Computed values

Ta$_2$NbIr (space group P4/mmm, no. 123) by r2SCAN-L -> average volume per atom 17 Å^3/atom